Calculated properties

r2SCAN meta-GGA gives TaVC in P-3m1 a density of states within about 0.2 eV of the Fermi level of 0.333 states/eV per atom.

vdW-DF predicts that Co3Ni4Cu3 in P3m1 (-1% biaxial strain in the (0001) plane) has a density of states within about 0.2 eV of the Fermi level of 0.908 states/eV per atom, a spin polarisation near the Fermi level of -58.13 % and a largest spin moment on one atom of 1.618 μB.